According to LDA, rhombohedral Cl₆K₂NaY [No. 148] (remark: doubtful: it includes the strain energy of another functional's geometry) has an energy of mixing from K3YCl6 and Na3YCl6 in the R-3 structure of -12.98 meV/atom.